Simulation summary

We ran HSE06 on monoclinic mercurous tungstate (Hg<sub>2</sub>WO<sub>4</sub>) in P2<sub>1</sub>/c, no. 14 and found that its mean atomic volume is 17.7 Å^3/atom.
When Mg12S23 in P3 is calculated with HSE06, the mean atomic volume is 19.2 Å^3/atom.
We ran r2SCAN+rVV10 on tetragonal Rb<sub>3</sub>In<sub>3</sub>BiSb<sub>2</sub> in P4/nmm, no. 129 and found that its mean atomic volume is 38.1 Å^3/atom.
We ran PBEsol on cubic Sc<sub>3</sub>O<sub>4</sub> in Pm-3m, no. 221 and found that its mean atomic volume is 11.3 Å^3/atom.